HISS run on zinc blende SiGe, Ta on the Si site, alloy with ordered site occupancy, spin-only moment 0 μ_B at charge state +1, 1 μ_B at charge state 0, higher-energy metastable configuration at charge state +1 (remark: such values missed their lab check) finished: emission width at 0 K (electron capture at charge +1) = 0.07 eV, emission width at 0 K (hole capture at charge 0) = 0.07 eV
DD-r²SCAN run on 4H-SiC, F on the C site, C k-site, spin moment 1 μB at q = 0, 0 μB at q = -1, not the ground-state structure at q = -1 but a metastable one (remark: such values missed their lab check) finished: emission width at 0 K (hole capture at charge -1) = 0.48 eV
HSE06 run on alpha-quartz SiO2 (P3221), Os on Si's site, net spin 3 μB at charge -1 and 2 μB at charge -2, in a metastable form at charge -1 (remark: such values missed their lab check) finished: emission width at 0 K (electron capture at charge -1) = 0.52 eV, emission width at 0 K (hole capture at charge -2) = 0.54 eV
HSE06 run on cubic diamond (C), F on a lattice site, net spin moment: 0 μB for charge +1, 1 μB for charge 0 (remark: such values missed their lab check) finished: emission width at 0 K (electron capture at charge +1) = 0.36 eV, emission width at 0 K (hole capture at charge 0) = 0.14 eV
DD-r²SCAN run on wurtzite GaN, N vacancy complexed with In on the Ga site, net spin moment: 0 μB for charge +1, 1 μB for charge 0 (remark: such values missed their lab check) finished: emission width at 0 K (hole capture at charge 0) = 0.39 eV
HISS run on monoclinic HfO2 (P21/c), Pb on Hf's site, net spin 0 μB at charge 0 and 1 μB at charge -1 (remark: one charge is never the lowest (negative U); the host also self-traps holes; such values missed their lab check) finished: emission width at 0 K (hole capture at charge -1) = 0.62 eV
HISS run on wurtzite ZnO, K on the Zn site, net spin moment: 1 μB for charge 0, 0 μB for charge -1 (remark: such values missed their lab check) finished: emission width at 0 K (electron capture at charge 0) = 0.47 eV
HSE06 run on beta-Si3N4 (No. 176), vanadium on the Si site, net spin moment: 1 μB for charge 0, 2 μB for charge -1 (remark: such values missed their lab check) finished: emission width at 0 K (electron capture at charge 0) = 0.61 eV, emission width at 0 K (hole capture at charge -1) = 0.60 eV
DD-r²SCAN run on diamond cubic Si (Fd-3m), S on Si's site next to interstitial Ni, net spin 1 μB at charge +1 and 0 μB at charge 0, in a metastable form at charge +1 (remark: it has rearranged away from the named sites; such values missed their lab check) finished: emission width at 0 K (electron capture at charge +1) = 0.12 eV, emission width at 0 K (hole capture at charge 0) = 0.12 eV
DD-r²SCAN run on wurtzite AlN (P63mc), interstitial C, net spin 0 μB at charge +4 and 1 μB at charge +3 (remark: one charge is never the lowest (negative U); the same atoms are lower as another defect; an unsure charge correction; such values missed their lab check) finished: emission width at 0 K (electron capture at charge +4) = 0.64 eV
HISS run on hexagonal La2O3, Zr on the La site, net spin moment: 1 μB for charge 0, 0 μB for charge -1 (remark: the host also self-traps holes; such values missed their lab check) finished: emission width at 0 K (hole capture at charge -1) = 0.45 eV
HISS run on beta-Ga2O3 (C2/m), N on O's site, on the O site with 3 Ga neighbours at a mean 1.91 Å, net spin 1 μB at charge +2 and 0 μB at charge +1, in a metastable form at charge +1 (remark: such values missed their lab check) finished: emission width at 0 K (electron capture at charge +2) = 0.52 eV